gas-phase product complex Mo(N(CH₃)₂)3I·HN(CH₃)₂ from the protonolysis Mo(N(CH₃)₂)4 + HI, spin multiplicity 1 | ωB97M-V//ωB97X-D3(BJ) (remark: not checked against measurements) | relative enthalpy at 298 K (vs. separated reactants): -123.1 kJ mol⁻¹
α-cristobalite SiO2(101) with 4.9 single silanols per nm², band of the rock of CH3 bonded to Si (mixed with the antisymmetric Si-C stretch of CH3 bonded to Si; the 2nd highest in wavenumber of 3 such; 2 modes per cell) at the reacting site before the step O-SiMe3* + MgCp2 → O-Mg(C5H5)* + Si(C5H5)Me3 (earlier: SiMe3(NMe2) binds at O-H and loses NMe2 as HNMe2), 1.6 nm² cell | r2SCAN+rVV10 | contribution of the assigned motion to the band: 58 %
chlorinated rutile TiO2(110), with 2.6 terminal Cl and 2.6 bridging Cl per nm², O atom (bonded to H and C, and to Ti of the surface; donating an H bond to Cl) of intact adsorbed EtOH, coverage 0.87 per nm² | PBEsol ΔSCF on r2SCAN+rVV10 geometries (remark: not checked against measurements) | O 1s core-level shift relative to O bonded to H and C in gaseous EtOH: 0.21 eV
A-La₂O₃, nitrogen substitutional on oxygen (NO), total spin moment of 0 μB in the +1 charge state and 1 μB in the 0 charge state, with a metastable structure in the +1 charge state | DD-r2SCAN (remark: one charge is never the lowest (negative U)) | mass-weighted displacement ΔQ between charge states +1 and 0: 9.11 amu^½ Å | largest atomic displacement between the +1 and 0 charge states: 1.57 angstrom
ZnCl2 adsorbed on W(110) | detailed balance with unit sticking on optB88-vdW//rev-vdW-DF2 (remark: the same calculation in rev-vdW-DF2 missed its lab check on binding energies; some starts fell apart, so it may be short-lived) | desorption rate constant at 200 °C, log10(k/s⁻¹): -7.9 | desorption rate constant at 300 °C, log10(k/s⁻¹): -3.9 | desorption rate constant at 400 °C, log10(k/s⁻¹): -1.2
a 4-atom Au cluster on TiN(111), with a full layer of F in the places of the next N, lowest form found, unreacted with the surface | RPBE (remark: the same calculation in r2SCAN+rVV10 missed its lab check; a larger cell may hold a lower, longer shape; rests on an intact structure that is metastable against reacting with the surface; an idealized termination) | per-atom energy with the bulk metal as zero: 1.10 eV | per-atom atomisation energy of the adsorbed cluster into gas-phase atoms, leaving the clean slab: 1.35 eV | binding energy relative to separate adsorbed clusters of 2 and 2 atoms (positive if bound): 1.18 eV
a regular Zr-O bond near the interface of orthorhombic Hf0.5Zr0.5O2(100) on amorphous SiO2, 0.6 Å into the orthorhombic Hf0.5Zr0.5O2 from interface 1, total charge 0, reaction: Zr-O + H2 → Zr-H + H-O | r2SCAN+rVV10 (remark: one path at one site in one model; not checked against measurements) | forward activation energy: 1.63 eV | reverse activation energy: 0.78 eV | ΔE_rxn: 0.85 eV
dimerized Si(100) (2×1) with a single Br chemisorbed on every dimer atom, one impact of a neutral 50 eV Ar atom, incidence normal to the surface, impact site 0.1 Å from the uppermost Si atom, passing 0.77 Å from Br sitting 2.1 Å above the top and 0.10 Å from Si sitting at the top, target at 0 K, depths relative to the host's topmost atom, positive down | r2SCAN molecular dynamics (remark: one trajectory, not a mean) | kinetic energy of the substrate at t = 0.8 fs: 0.00 eV | kinetic energy of the substrate at t = 5 fs: 0.00 eV | kinetic energy of the substrate at t = 9.2 fs: 0.00 eV | kinetic energy of the substrate at t = 13.5 fs: 0.07 eV | kinetic energy of the substrate at t = 18.2 fs: 2.14 eV | kinetic energy of the substrate at t = 20.7 fs: 7.44 eV
SiO₂/Si(111) interface with a nearby oxygen vacancy, at a depth of 2.5 Å in amorphous SiO₂ from interface 2, 2-fold coordinated by Si | hybrid DFT (HSE06) (remark: one site in one model; a metastable level; the carrier is trapped on other atoms nearby; its rebonding leaves an atom further out short of a bond; the defect moves or rebonds away from this site; this method missed its lab check) | Et − Ev (+2/+1), Si: 0.48 eV | trap depth below the Si conduction band, +2/+1 transition: 0.65 eV
gaseous TaF4(NHtBu), name: (tert-butylamido)tetrafluorotantalum | G0W0@ωB97X-D3(BJ)//ωB97X-D3(BJ) (remark: not checked against measurements) | EB of occupied level 1 (numbered from the HOMO, degenerate levels grouped): 10.4 eV | EB of occupied level 2 (numbered from the HOMO, degenerate levels grouped): 12.2 eV | EB of occupied level 3 (numbered from the HOMO, degenerate levels grouped): 12.8 eV | EB of occupied level 4 (numbered from the HOMO, degenerate levels grouped): 13.2 eV | EB of occupied level 5 (numbered from the HOMO, degenerate levels grouped): 13.6 eV | EB of occupied level 6 (numbered from the HOMO, degenerate levels grouped): 13.8 eV
HfO2 (space group Pca21), F on O's site next to Zr on Hf's site, charge 0, spin 1/2, on the O site with 3 Hf at a mean 2.10 Å, about C1 symmetry, nucleus: Zr with 6 O at 2.10 to 2.38 Å and 1 F at 2.21 Å, part of the defect and with the most spin | r2SCAN on HSE06 geometries (remark: the electron may be partly the host's own) | spin-up minus spin-down electron count in the atom's Voronoi cell: 0.463 electrons
TiSi (space group No. 62), hafnium diffusing by the vacancy mechanism, on the Ti site, paired with a V_Ti, axes b < c < a | RPBE on r2SCAN geometries (remark: not checked against measurements; activation energies built on it missed their lab check) | Em along [010]: 3.25 eV | upper bound on the 3D migration barrier: 3.80 eV | highest saddle-point energy for solute jumps, relative to the most stable solute–vacancy pair: 3.10 eV
pristine monoclinic ZrO₂(1̄11), intact adsorbed SiH4, surface coverage 0.75 nm⁻² | r2SCAN on r2SCAN+rVV10 geometries (remark: at best metastable, as a reacted form is lower) | vacuum-level shift upon adsorption (vs. the adsorbate-free surface): 0.33 eV
corundum-type Ga₂O₃, vanadium substitutional on gallium | hybrid DFT (HSE06) (remark: less sure for a partly filled d or f shell; the host's gap may be too narrow; this method missed its lab check) | transition level ε(2+/+) measured from the VBM: 1.81 eV | transition level ε(2+/+) measured down from the CBM: 2.83 eV | transition level ε(+/0) measured from the VBM: 2.64 eV | transition level ε(+/0) measured down from the CBM: 2.00 eV
O vacancy decorated with NH near the interface of amorphous Al₂O₃ on amorphous SiO₂, 0.6 Å from interface 1 on the amorphous Al₂O₃ side | hybrid DFT (HSE06) (remark: one site in one model) | net spin magnetic moment in charge state 0: 0.00 μ_B
wurtzite GaN alloyed with Be and Hf at 4.17% and 4.17% of the cation sites, respectively, stress-free, Ga₄₄Be₂Hf₂N₄₈ SQS supercell, one configuration | r2SCAN+rVV10 (remark: not checked against measurements) | unit-cell edge length a: 3.179 angstrom | unit-cell edge c: 5.163 angstrom
amorphous mixed oxide of indium, gallium and zinc in the atomic proportions 1:3:6, Zn atom (bonded to 4 O; 3.51 Å from the defect) at interstitial H (charge -1; as H on metal; nearest metals Ga at 1.6 Å, Ga at 2.0 Å, Ga at 2.9 Å, In at 3.0 Å and Zn at 3.3 Å) | HSE06 on r2SCAN geometries (remark: such values missed their lab check; a learned potential made the glass; usually not the lowest form at this charge) | C_Q (e²qQ/h) of ⁶⁷Zn: 26.5 MHz
amorphous Hf2Si2O5N2, one N2 molecule, at one cell's bottleneck, in a ring of 1 Hf, 5 Si, 4 N and 2 O atoms, centred 2.15 Å from the nearest atom of the undisturbed glass, closest contact N to O 2.32 Å, at the transition state | r2SCAN+rVV10 (remark: a learned potential made the glass; for the intact gas, which may also react with the glass) | net AIM charge on the molecule: -0.10 e | bond distance within the molecule: 1.112 angstrom | maximum host-atom displacement: 0.32 angstrom | deformation energy of the glass: 0.70 eV
amorphous In-Ga-Zn oxide (In:Ga:Zn = 1:4:1), Ga atom (neighbours O at 1.87, 1.88, 2.00 and 2.17 Å; H at 1.68 Å; nearest metal Ga at 2.94 Å; 1.68 Å from the defect) at an O vacancy holding one H (charge 0; as H on metal; the missing O was bonded to 1 In, 1 Ga and 1 Zn; nearest metals In at 1.9 Å, Ga at 1.9 Å, Zn at 2.3 Å, Ga at 3.5 Å and Ga at 3.7 Å) | LAK on r2SCAN geometries (remark: a learned potential made the glass; it may ionize in a larger cell; this form is never the stable one in HSE06) | s-channel spin population in the atom's projector augmented-wave sphere: 0.023 electrons | p component of the local spin magnetization in the PAW sphere: 0.026 electrons | nd↑ − nd↓ in the atom's PAW sphere: 0.004 electrons
penetration of atomic oxygen into the aluminum-terminated (100) surface of NiAl, most weakly bound O adatom at a coverage of 10.6 atoms/nm² (7 per cell), the rest remaining adsorbed, from its most stable surface site to its most stable subsurface site within 2.15 Å of the surface | BEEF-vdW + harmonic transition-state theory on rescaled rev-vdW-DF2 geometries and vibrations (remark: not checked against measurements; the layer reconstructs the surface, and other reconstructions may be lower; metastable, as a structure with a displaced host atom lies lower; a whole plane shifted sideways, so it may depend on the slab's size; rough, as the saddle is mainly a motion of other atoms; the saddle leads to a state with a displaced host atom) | log₁₀ k (T = 200 °C, k in s⁻¹): -4.2 | log₁₀ k (T = 300 °C, k in s⁻¹): -1.2 | log₁₀ k (T = 400 °C, k in s⁻¹): 0.9
clean Ge(100)-p(2×2) with buckled dimers, Cl atom (in Cl5Si2; bonded to Si; Cl-Si 2.07 Å; one of 4 alike) of reacted Si2Cl6 (split into Cl5Si2 (on Ge) and Cl (on Ge)), surface coverage 0.78 nm⁻² | HSE06 ΔSCF on r2SCAN+rVV10 geometries (remark: its lab check passed, but had no case like this; other products may be lower) | Cl 2p3/2 BE (vs. E_vac of the adsorbate-free surface, one-point calibration to experiment): 204.47 eV
first transition state (TS1) for breaking the Si-N bond of the Si3N4 model cluster Si(NH₂)₂(OH)-NHSiH₃ with H₃PO₄ in water, 1 further explicit water, etchant at 1 mol/L, associative path; at this point: Si-O forms and H transfer | ωB97M-V/SMD//B3LYP-D4 (remark: the vibrations don't confirm a saddle) | WBI of the Si–N bond to the leaving group: 0.84 | IAO partial charge of the central Si: 1.84 e | net atomic charge of the leaving N from IAO population analysis: -1.19 e
reaction Ru(C2H5)Cp(CO)2* → Ru(CH3CH)Cp(CO)2* + H* on Ru(10-15) precovered with 1.8 (Cp) per nm², surface cell area 1.69 nm² | rev-vdW-DF2 (remark: this method missed its lab check on clean surfaces' barriers; the barrier may be far too high, as the path may not begin at the reactant's lowest pose; it binds differently on the clean surface) | transition-state destabilization relative to the clean surface, both energies referenced to the gas (positive = less stable): 0.07 eV
tetragonal MgF₂, carbon substitutional on magnesium (CMg) | r2SCAN with HSE06 band edges (remark: an unsure finite-size correction; the host's gap may be too narrow) | transition level ε(-/2-) measured from the VBM: 7.00 eV | transition level ε(-/2-) measured down from the CBM: 2.47 eV
SnS-type monolayer of Si₂SeTe (Si and Se above, Si and Te below), uniform P reversal, clamped lattice | HSE06 on r2SCAN+rVV10 geometries (remark: not checked against measurements; not at this method's own saddle) | energy barrier for polarization reversal: 377.03 meV per 4-atom cell
TiAlN₂ (space group No. 141), Sᵢ diffusion, S on the N site with that N atom displaced, slowest direction, along [001] | PBEsol + harmonic transition-state theory on rescaled r2SCAN geometries and vibrations (remark: not checked against measurements; the small cell strains the interstitial, raising its energy; the small cell strains the saddle, raising its energy; one saddle of the network is mostly a move of host atoms, with an assumed prefactor; a lower path may have been missed; most of the impurity would be trapped at vacancies, so a measured diffusivity would be lower) | base-10 logarithm of the diffusivity D (m²/s) at 100 °C: -53.5 | base-10 logarithm of the diffusivity D (m²/s) at 400 °C: -32.5 | base-10 logarithm of the diffusivity D (m²/s) at 800 °C: -22.9 | effective activation energy of diffusivity, −kB d(ln D)/d(1/T), at 400 °C: 3.46 eV | base-10 logarithm of the Arrhenius prefactor for diffusion in m²/s at 400 °C: -6.7
amorphous In-Ga-Zn oxide (In:Ga:Zn = 2:3:1), O atom (neighbours Zn at 1.98 Å (which has 4 O), In at 2.08 Å (4 O), Ga at 2.20 Å (4 O), In at 2.39 Å (6 O); 1.7 Å from the defect) at an O vacancy with one H 4.0 Å away (charge 0; as H on metal; the missing O was bonded to 2 In and 2 Ga; the metals nearest to the vacant site are In at 1.7 Å, Zn at 1.8 Å, Ga at 2.2 Å, Ga at 3.2 Å and Ga at 3.6 Å) | HSE06 on r2SCAN geometries (remark: a learned potential made the glass; it may ionize in a larger cell; this form is never the stable one in HSE06) | s-channel spin population in the atom's projector augmented-wave sphere: 0.007 electrons | p component of the local spin magnetization in the PAW sphere: 0.094 electrons
amorphous HfO₂ film on amorphous In₂O₃, O vacancy with added NH (charge +5; spin moment 1 μB; 1.3 Å into the amorphous In2O3 from the interface; nearest its centre are O at 0.9 Å, H at 1.4 Å and N at 1.4 Å) in a stack | PBEsol on HSE06 geometries (remark: atoms' shifts narrowly missed their lab check; one small model of the interface; includes a wider rearrangement of the stack; atoms move off their sites; the passivant doesn't stay bonded at the defect) | O 1s ΔBE due to the defect (initial state, single atom, r = 3.2 Å from the defect centre): 0.93 eV | initial-state contribution to the defect-induced O 1s binding-energy shift ΔEB of an individual atom 3.4 Å from the defect center (algebraically lower of 2 distinct shifts at that distance): 0.74 eV | defect-induced O 1s core-level binding energy shift (initial-state approximation, single atom at 3.4 Å from the defect centre, higher-valued of 2 groups there): 1.25 eV | Hf 4f ΔBE due to the defect (initial state, single atom, r = 3.4 Å from the defect centre): 0.99 eV | initial-state contribution to the defect-induced In 3d binding-energy shift ΔEB of an individual atom 3.5 Å from the defect center (algebraically lower of 2 distinct shifts at that distance): 0.95 eV | defect-induced In 3d core-level binding energy shift (initial-state approximation, single atom at 3.5 Å from the defect centre, higher-valued of 2 groups there): 1.26 eV
the aqueous cleavage of the Hf-N bond of HfF3-NH2 (a cluster model of the oxidised surface of a nitride of Hf) by HF2⁻, 3 further explicit waters, etchant at 1 mol/L, a path on which the metal first binds the new group | r2SCAN-D4/SMD//B3LYP-D4 (remark: this method missed its lab check; the change with temperature is unreliable; the metal has fewer neighbors than in many solids, so may react far more easily than its film; the metal may hold too few waters; ωB97M-V's barriers on metals are below measured ones) | log10(k_Eyring/s⁻¹) per bond at 80 °C with 1 mol/L etchant: 6.1
the reaction SiF2I2* → SiF2I* + I* on Ni/Si-terminated NiSi(010) (axes b < a < c) | rev-vdW-DF2 (remark: not checked against measurements) | reaction energy with each species adsorbed separately: -1.45 eV
bimolecular gas-phase exchange CoCl₂ + SiH₂I₂ → CoClI + SiH₂ClI | PBE0-D3(BJ)//ωB97X-D3(BJ) (remark: not checked against measurements) | ΔrH(298 K): -27.1 kJ mol⁻¹
amorphous oxide of Ga and Zn in the atomic ratio 5:1, Ga atom (bonded to 5 O; 2.38 Å from the defect) at interstitial H (charge +1; as a hydroxyl; nearest metals Ga at 2.4 Å, Ga at 2.4 Å, Ga at 2.6 Å, Zn at 2.7 Å and Zn at 3.1 Å) | LAK on r2SCAN geometries (remark: such values missed their lab check; a learned potential made the glass) | C_Q(⁷¹Ga): 12.9 MHz